Simulation summary

ZnCdMgSe3 [P3m1] by PBE -> lowest Γ-point phonon frequency excluding acoustic modes (imaginary reported as negative) 35.90 cm^-1
Sb2Te3 [R-3m] by LDA -> lowest Γ-point phonon frequency excluding acoustic modes (imaginary reported as negative) 52.33 cm^-1
fluorite ZrO2, at 16 GPa by PET-OMAD-S (machine-learned potential) -> lowest Γ-point phonon frequency excluding acoustic modes (imaginary reported as negative) 299.4 cm^-1
Zn2Cd2Se2TeS [P3m1], on the lattice of Hg2Zn2Se2TeS by PBEsol -> lowest Γ-point phonon frequency excluding acoustic modes (imaginary reported as negative) 28.28 cm^-1